Calculated properties

compound & space group & method & remark & result \\
\hline
Ca4PSe2Cl & I4/mmm & r²SCAN & - & V/N 25.7 A^3/atom \\
Ta3VS6Se2 & P3m1 & DFT-LDA & - & net magnetic moment μ 0.07 μ_B/atom \\
CaYB2O6 & R-3 & GGA-PBEsol & doubtful: the average over energy may be far from the value at the Fermi level itself, and can even change the other way & D(E) averaged from about 0.2 eV below to about 0.2 eV above E_F 0.706 states/eV per atom \\
MgBePb2P4 & I-4 & HSE & - & m_e* 0.22 m0 \\